## CsRbGeBr3Cl (space group I4mm)
PBEsol results
formation energy: -1.4 eV/atom